Calculated properties

Within r²SCAN, a free-standing 0.64 nm thick (11-20) film of Al3Ir (P63/mmc) (3 atomic layers) (remark: not checked against measurements) is found to have an energy ΔE above the bulk crystalline phase (T = 0 K) of 0.440 eV/atom and an excess energy normalized by the nominal surface area at 0 K of 1.48 J/m^2.
Within RPBE on rescaled r2SCAN geometries, a freestanding [110]-oriented nanowire, 1.04 nm in diameter, of tantalum monocarbide (TaC) (Fm$\bar{3}$m, #225) (24 atoms per unit cell, composition Ta$_{12}$C$_{12}$) (remark: not checked against measurements) is found to have an energy ΔE above the bulk crystalline phase (T = 0 K) of 0.794 eV/atom and an excess energy normalized by the nominal surface area at 0 K of 2.93 J/m^2.
Within r²SCAN, a substrate-free layer, 0.47 nm thick, parallel to the (112) plane of Al$_{3}$Hf (I4/mmm, #139) (Al3Ti-type (D0₂₂), slab of 2 atomic layers) (remark: not checked against measurements) is found to have an energy ΔE above the bulk crystalline phase (T = 0 K) of 0.644 eV/atom and an excess energy normalized by the nominal surface area at 0 K of 1.43 J/m^2.
A substrate-free layer, 2.29 nm thick, parallel to the (110) plane of osmium monosilicide (OsSi) (Pm$\bar{3}$m, #221) (thickness of 11 atomic planes) was studied in RPBE on rescaled r2SCAN geometries (remark: not checked against measurements), where its energy ΔE above the bulk crystalline phase (T = 0 K) equals 0.113 eV/atom and its excess energy normalized by the nominal surface area at 0 K equals 1.59 J/m^2.
A free-standing 1.18 nm thick (100) film of Mo3Al (Pm-3n) (9 atomic layers, both faces Al/Mo-terminated) was studied in PBEsol on rescaled r2SCAN geometries (remark: not checked against measurements), where its excess energy with respect to bulk at 0 K with metallic aluminum as the reference for surplus atoms equals 0.450 eV/atom and its nominal-area surface energy γ (0 K, excess atoms at the chemical potential of bulk Al metal) equals 2.83 J/m^2.
Within PBEsol on rescaled r2SCAN geometries, a freestanding [001]-oriented nanowire, 1.51 nm in diameter, of nickel monosilicide (NiSi) (Pnma, #62) (84 atoms per unit cell, composition Ni$_{42}$Si$_{42}$) (remark: not checked against measurements; partly reconstructed from the ideal cut) is found to have an energy ΔE above the bulk crystalline phase (T = 0 K) of 0.422 eV/atom and an excess energy normalized by the nominal surface area at 0 K of 2.16 J/m^2.
Within RPBE on rescaled r2SCAN geometries, a free-standing 0.81 nm diameter [010] nanowire of Ni2Si (Pnma) (18 atoms per repeat, as Ni12Si6) (remark: not checked against measurements; partly reconstructed from the ideal cut) is found to have an energy ΔE above the bulk crystalline phase (T = 0 K) of 0.622 eV/atom and an excess energy normalized by the nominal surface area at 0 K of 1.83 J/m^2.
Within PBEsol on rescaled r2SCAN geometries, a freestanding [100]-oriented nanowire, 1.47 nm in diameter, of OsAl (Pm$\bar{3}$m, #221) (38 atoms per unit cell, composition Al$_{19}$Os$_{19}$) (remark: not checked against measurements) is found to have an energy ΔE above the bulk crystalline phase (T = 0 K) of 0.673 eV/atom and an excess energy normalized by the nominal surface area at 0 K of 2.96 J/m^2.
Within RPBE on rescaled r2SCAN geometries, a free-standing 1.87 nm thick (110) film of TaN (Fm-3m) (12 atomic layers) (remark: not checked against measurements) is found to have an energy ΔE above the bulk crystalline phase (T = 0 K) of 0.089 eV/atom and an excess energy normalized by the nominal surface area at 0 K of 1.23 J/m^2.
Within RPBE on rescaled r2SCAN geometries, a free-standing 0.29 nm thick (110) film of Ta2Si (I4/mcm) (3 atomic layers, both faces Ta-terminated and cut 0.75 Å above the next Si layer) (remark: not checked against measurements; the relaxation wasn't fully converged) is found to have an excess energy with respect to bulk at 0 K with diamond-cubic silicon as the reference for surplus atoms of 1.517 eV/atom and a nominal-area surface energy γ (0 K, excess atoms at the chemical potential of bulk Si in the diamond structure) of 2.16 J/m^2.
A substrate-free layer, 2.2 nm thick, parallel to the (111) plane of nickel (Ni) (Fm$\bar{3}$m, #225) (thickness of 11 atomic planes) was studied in GGA-PBEsol (remark: not checked against measurements), where its energy ΔE above the bulk crystalline phase (T = 0 K) equals 0.135 eV/atom and its excess energy normalized by the nominal surface area at 0 K equals 2.30 J/m^2.
Within PBEsol on rescaled r2SCAN geometries, a free-standing 1.28 nm diameter [001] nanowire of TiSi2 (Fddd) (with a the shortest axis and c the longest, 78 atoms per repeat, as Ti26Si52) (remark: not checked against measurements; partly reconstructed from the ideal cut) is found to have an energy ΔE above the bulk crystalline phase (T = 0 K) of 0.601 eV/atom and an excess energy normalized by the nominal surface area at 0 K of 2.22 J/m^2.
Within RPBE on rescaled r2SCAN geometries, a free-standing 0.83 nm thick (101) film of Al3Zr (I4/mmm) (D023 structure, 17 atomic layers, both faces Al-terminated and cut 0.49 Å above the next Al layer) (remark: not checked against measurements) is found to have an excess energy with respect to bulk at 0 K with metallic aluminum as the reference for surplus atoms of 0.438 eV/atom and a nominal-area surface energy γ (0 K, excess atoms at the chemical potential of bulk Al metal) of 1.65 J/m^2.
Within PBEsol on rescaled r2SCAN geometries, a substrate-free layer, 2.96 nm thick, parallel to the (111) plane of tantalum metal (Ta) (Im$\bar{3}$m, #229) (thickness of 31 atomic planes) (remark: not checked against measurements) is found to have an energy ΔE above the bulk crystalline phase (T = 0 K) of 0.225 eV/atom and an excess energy normalized by the nominal surface area at 0 K of 3.00 J/m^2.
Within PBEsol on rescaled r2SCAN geometries, a freestanding [2$\bar{1}$$\bar{1}$0]-oriented nanowire, 0.97 nm in diameter, of rhenium (Re) (P6$_{3}$/mmc, #194) (14 atoms per unit cell) (remark: not checked against measurements) is found to have an energy ΔE above the bulk crystalline phase (T = 0 K) of 1.362 eV/atom and an excess energy normalized by the nominal surface area at 0 K of 3.64 J/m^2.
A substrate-free layer, 0.21 nm thick, parallel to the (100) plane of ditungsten nitride (W$_{2}$N) (I4$_{1}$/amd, #141) (number of atomic layers N = 1) was studied in RPBE on rescaled r2SCAN geometries (remark: not checked against measurements), where its energy ΔE above the bulk crystalline phase (T = 0 K) equals 1.635 eV/atom and its excess energy normalized by the nominal surface area at 0 K equals 2.29 J/m^2.
Within RPBE on rescaled r2SCAN geometries, a freestanding [100]-oriented nanowire, 1.6 nm in diameter, of titanium mononitride (TiN) (Fm$\bar{3}$m, #225) (90 atoms per unit cell, composition Ti$_{45}$N$_{45}$) (remark: not checked against measurements) is found to have an energy ΔE above the bulk crystalline phase (T = 0 K) of 0.215 eV/atom and an excess energy normalized by the nominal surface area at 0 K of 1.43 J/m^2.
A substrate-free layer, 0.2 nm thick, parallel to the (112) plane of diplatinum silicide (Pt$_{2}$Si) (I4/mmm, #139) (number of atomic layers N = 1) was studied in r²SCAN (remark: not checked against measurements), where its energy ΔE above the bulk crystalline phase (T = 0 K) equals 1.620 eV/atom and its excess energy normalized by the nominal surface area at 0 K equals 1.71 J/m^2.
A freestanding [100]-oriented nanowire, 0.45 nm in diameter, of zirconium mononitride (ZrN) (Fm$\bar{3}$m, #225) (6 atoms per unit cell, composition Zr$_{3}$N$_{3}$) was studied in RPBE on rescaled r2SCAN geometries (remark: not checked against measurements; run without spin, though it may be magnetic), where its energy ΔE above the bulk crystalline phase (T = 0 K) equals 1.329 eV/atom and its excess energy normalized by the nominal surface area at 0 K equals 1.95 J/m^2.
A free-standing 0.82 nm diameter [100] nanowire of PtAl2 (Fm-3m) (18 atoms per repeat, as Al12Pt6) was studied in RPBE on rescaled r2SCAN geometries (remark: not checked against measurements), where its energy ΔE above the bulk crystalline phase (T = 0 K) equals 0.738 eV/atom and its excess energy normalized by the nominal surface area at 0 K equals 1.37 J/m^2.
Within RPBE on rescaled r2SCAN geometries, a substrate-free layer, 1.37 nm thick, parallel to the (112) plane of titanium trialuminide (Al$_{3}$Ti) (I4/mmm, #139) (Al3Ti-type (D0₂₂), slab of 6 atomic layers) (remark: not checked against measurements) is found to have an energy ΔE above the bulk crystalline phase (T = 0 K) of 0.203 eV/atom and an excess energy normalized by the nominal surface area at 0 K of 1.39 J/m^2.
A free-standing 4.8 nm thick (110) film of CuAl2 (I4/mcm) (45 atomic layers, both faces Al-terminated and cut 1.35 Å above the next Al layer) was studied in RPBE on rescaled r2SCAN geometries (remark: not checked against measurements), where its excess energy with respect to bulk at 0 K with metallic aluminum as the reference for surplus atoms equals 0.038 eV/atom and its nominal-area surface energy γ (0 K, excess atoms at the chemical potential of bulk Al metal) equals 0.97 J/m^2.
A substrate-free layer, 0.45 nm thick, parallel to the (001) plane of Cu$_{3}$Al (Pmmn, #59) (4-layer slab, symmetric Al/Cu termination with the cut plane 0.77 Å above the nearest Cu layer beneath it, a shorter than b) was studied in RPBE on rescaled r2SCAN geometries (remark: not checked against measurements), where its energy ΔE above the bulk crystalline phase (T = 0 K) equals 0.393 eV/atom and its excess energy normalized by the nominal surface area at 0 K equals 1.12 J/m^2.
A freestanding [0001]-oriented nanowire, 0.87 nm in diameter, of tantalum disilicide (TaSi$_{2}$) (P6$_{2}$22, #180) (27 atoms per unit cell, composition Ta$_{9}$Si$_{18}$) was studied in RPBE on rescaled r2SCAN geometries (remark: not checked against measurements; partly reconstructed from the ideal cut), where its energy ΔE above the bulk crystalline phase (T = 0 K) equals 0.843 eV/atom and its excess energy normalized by the nominal surface area at 0 K equals 2.00 J/m^2.